{"formula": "BaRh2P4", "sg": "I4/mmm, no. 139", "case": "(110) surface plane", "xc": "r2SCAN", "surface energy [J/m^2]": 0.65}
{"formula": "Sr5Ga2Ge", "sg": "I4/mcm, no. 140", "case": "(001) surface plane", "xc": "r2SCAN", "surface energy [J/m^2]": 0.56}